Q: What does r2SCAN meta-GGA give for SrNiSi3 (space group I4mm)?
A: The shear modulus is 64 GPa and the Young's modulus is 157 GPa.

Task: estimate the r2SCAN+rVV10 result for La5RhGa2 (space group Pbam).
Answer: shear modulus 17 GPa and Young's modulus 46 GPa

Q: What does r2SCAN meta-GGA give for CuInGeS4 (space group I-4)?
A: The shear modulus is 23 GPa and the Young's modulus is 58 GPa.

Task: estimate the r2SCAN+rVV10 result for monoclinic Cu2HgSe2SnTe2 (space group C2).
Answer: shear modulus 20 GPa and Young's modulus 55 GPa

Q: What does r2SCAN meta-GGA give for elpasolite BiF6NaRb2?
A: The shear modulus is 19 GPa and the Young's modulus is 50 GPa.

Q: What does r2SCAN meta-GGA give for monoclinic Ag4Ge2HgS7 (space group Cc)?
A: The shear modulus is 14 GPa and the Young's modulus is 39 GPa.

Task: estimate the r2SCAN meta-GGA result for orthorhombic BaO9Ti4 (space group Pmmn).
Answer: shear modulus 60 GPa and Young's modulus 159 GPa

Q: What does r2SCAN meta-GGA give for thallium molybdenum purple bronze (Mo6O17Tl)?
A: The shear modulus is 40 GPa and the Young's modulus is 100 GPa.

Task: estimate the r2SCAN meta-GGA result for CaNb2O4 (space group Pbcn).
Answer: shear modulus 74 GPa and Young's modulus 192 GPa

Task: estimate the r2SCAN+rVV10 result for orthorhombic Se2Si.
Answer: shear modulus 7 GPa and Young's modulus 18 GPa

Q: What does r2SCAN+U give for rhombohedral FeO13Te6 (space group R-3)?
A: The shear modulus is 26 GPa and the Young's modulus is 65 GPa.

Task: estimate the r2SCAN meta-GGA result for rutile IrO2.
Answer: shear modulus 109 GPa and Young's modulus 291 GPa

Task: estimate the r2SCAN meta-GGA result for orthorhombic HgHo2Pb3 (space group Amm2).
Answer: shear modulus 23 GPa and Young's modulus 61 GPa

Task: estimate the r2SCAN meta-GGA result for AlB2-type B2Tb.
Answer: shear modulus 153 GPa and Young's modulus 352 GPa

Q: What does r2SCAN meta-GGA give for Sr5Sn3 (space group I4/mcm)?
A: The shear modulus is 21 GPa and the Young's modulus is 50 GPa.

Task: estimate the r2SCAN+U result for Magnéli phase O17V9.
Answer: shear modulus 105 GPa and Young's modulus 271 GPa